Formula & Space group & Case & Theory & Remark & Result \\
\hline
a-In–Ga–Zn–O with cation ratio In:Ga:Zn = 3:2:1 & - & In atom (with a share of the trapped electrons; neighbours O at 2.12, 2.21, 2.22 and 2.34 Å; H at 2.11 Å; nearest metal Ga at 2.53 Å; 1.82 Å from the defect) at an O vacancy holding one H (charge -1; as H on metal; the missing O was bonded to 2 In and 1 Ga; nearest metals Ga at 1.7 Å, In at 1.8 Å, In at 2.2 Å, Ga at 3.1 Å and Ga at 3.4 Å) & HSE06 on r2SCAN geometries & such values missed their lab check, which had only other elements; a learned potential made the glass; it may ionize in a larger cell; metals trap two of the electrons, and in HSE06 such forms are almost never as stable as charge +1 & quadrupole coupling C_Q of ¹¹⁵In -323 MHz; field-gradient asymmetry η 0.68 \\
amorphous HfO2 with a surface OH density of 6.7 nm⁻² & - & C atom (in a molecule with no bond to the surface; bonded to H, N and C; one of 2 alike) of intact adsorbed pyrrole, coverage 0.84 per nm² & HSE06 ΔSCF on r2SCAN+rVV10 geometries & not checked against measurements; one small patch, and a learned potential made the glass & core-level C 1s binding-energy shift (relative to C bonded to H, N and C in gaseous pyrrole) -0.84 eV \\
a-In–Ga–Zn–O with cation ratio In:Ga:Zn = 2:1:1 & - & O atom (neighbours Ga at 1.84 Å (which has 4 O), In at 2.12 Å (4 O), In at 2.18 Å (5 O); 3.22 Å from the defect) at an O vacancy with one H 2.3 Å away (charge 0; as H on metal; the missing O was bonded to 4 In; the metals nearest to the vacant site are In at 1.9 Å, In at 2.3 Å, In at 2.6 Å, In at 2.8 Å and In at 3.5 Å) & LAK on r2SCAN geometries & not checked against measurements; a learned potential made the glass; this form is never the stable one in HSE06 & isotropic ¹⁷O hyperfine coupling -61.8 MHz; principal ¹⁷O hyperfine value (smallest in size) -52.0 MHz; principal ¹⁷O hyperfine value (middle in size) -52.1 MHz; principal ¹⁷O hyperfine value (largest in size) -81.2 MHz \\
(01-12)-oriented InF3 surface & - & reaction In* + 3 F* + CF3COOH(g) → In vacancy + InF2(CF3COO)(g) + HF(g) at a top In atom (originally bonded to 6 F), 1.17 nm² cell & RPBE//r2SCAN+rVV10 & r2SCAN+rVV10 missed its lab check on which materials etch & overall reaction energy per atom removed 2.99 eV \\
Si & - & Pt_Si-S_Si, in its lowest form at each charge & DFT-r2SCAN & - & relaxation volume (charge +2, Fermi level at the valence band top) -3.2 Å³; relaxation volume (charge +2, Fermi level at the conduction band bottom) -8.8 Å³; slope of the formation energy with tensile biaxial strain in the (001) plane (charge +2, Fermi level at the valence band top) 24 meV/%; slope of the formation energy with tensile strain under uniaxial stress along [110] (charge +2, Fermi level at the valence band top, minimum over orientations) -52 meV/%; slope of the formation energy with tensile strain under uniaxial stress along [110] (charge +2, Fermi level at the valence band top, maximum over orientations) 74 meV/% \\
AlN (aluminum nitride) & - & Ga_Al-N_i, charge -3, C1 but nearly Cs symmetry, atom: the defect's N, with 5 Al as neighbours & DFT-r2SCAN & - & on-site force constant (stiffest axis, with all other atoms held) 33.4 eV/Å²; on-site force constant (middle axis, with all other atoms held) 19.5 eV/Å²; on-site force constant (softest axis, with all other atoms held) 17.8 eV/Å² \\
alpha-quartz SiO2 & P3221 & C on Si's site next to interstitial F, net spin 1 μB at charge -2 and 0 μB at charge -3 & DFT-HSE06 & it has rearranged away from the named sites; the pair isn't bound at some charges; an unsure charge correction; such energies were too low in their lab check & vertical photoionization energy (electron release from charge -3) 4.05 eV; vertical emission energy if radiative (hole capture at charge -3) 3.78 eV \\
a-Ga-Zn-O (cation ratio Ga:Zn = 1:1) & - & Zn atom (bonded to 4 O; 3.01 Å from the defect) at an O vacancy holding two H (charge 0; as two H on metals; the missing O was bonded to 2 Ga and 1 Zn; nearest metals Ga at 1.7 Å, Ga at 2.0 Å, Zn at 2.4 Å, Zn at 3.0 Å and Zn at 3.3 Å) & HSE06 on r2SCAN geometries & such values missed their lab check; a learned potential made the glass & quadrupole coupling C_Q of ⁶⁷Zn 19.6 MHz \\
added argon atom in amorphous Ti35Al15N50 & - & mean over cells, without zero-point energy & DFT-r2SCAN & not checked against measurements; a cell of the glass isn't fully settled; the settled glass's own saddles weren't calculated, which makes the barrier unsure; an unconverged hop may be higher; for H in metallic glasses such barriers are mostly above the measured ones; a learned potential made the glass & activation energy of permeation (per atom, from Ar gas) 7.34 eV \\
monoclinic ZrO2 & P21/c & interstitial Zr, net spin 0 μB at charge +4 and 1 μB at charge +3 & HISS & an unsure charge correction; such values missed their lab check & relaxation energy (charge +4, from the geometry of charge +3) 0.90 eV; Huang Rhys factor (charge +4, from the geometry of charge +3) 16; effective phonon energy (charge +4, along the +4/+3 configuration coordinate) 49 meV; relaxation energy (charge +3, from the geometry of charge +4) 0.92 eV; Huang Rhys factor (charge +3, from the geometry of charge +4) 16; effective phonon energy (charge +3, along the +4/+3 configuration coordinate) 49 meV \\
GaN (gallium nitride) & - & Ni_i defect, neutral, 1e20 defects/cm³, averaged over directions & PBEsol (partly with r2SCAN force constants) + T-matrix and Boltzmann transport & the same calculation in r2SCAN missed its lab check; rough, as an atom is too loosely held to be harmonic & lattice thermal conductivity at 300 K (with only the defect's force-constant change, as if it had no mass) 78.8 W/(m K) \\
inward diffusion of H at the Al-terminated θ-CuAl2(001) surface & - & the most weakly bound atom of an adsorbed layer of 9.6 H atoms/nm² (7 per cell), with the others left on the surface, from its most stable site up to 2.15 Å deep to that 2.15 to 5 Å deep & RPBE on rescaled rev-vdW-DF2 geometries & not checked against measurements; a lower minimum on the outer side makes the barrier from there higher; the saddle leads to a state with another adatom moved; not the effective barrier, as the route passes a lower minimum that would trap the atom & energy of the saddle point relative to the starting site (without zero-point energy) 0.47 eV \\